According to r2SCAN+U, ordered Rb$_{0.5}$Na$_{0.5}$CuF$_3$ in Pmmm has a mean atomic volume of 13.0 Å^3/atom.